First-principles data

Crystal  Space group  Theory  Theoretical minimum direct energy gap [eV]  Modulus of rigidity (Hill average) [GPa]  Hill-averaged Young's modulus [GPa]  Elastic stiffness constant C11 [GPa]  Elastic stiffness constant C12 [GPa]  Elastic stiffness constant C13 [GPa]
rhombohedral Sc2Al2GaN5  #166  PBEsol0  4.159  162.3  401.4  518.5  145.2  100.8